Task: estimate the r²SCAN result for Gd on Si's site in beta-Si3N4 [P63/m] (remark: the spin is unsure).
Answer: number of unpaired non-4f electrons (q = -3) 0.0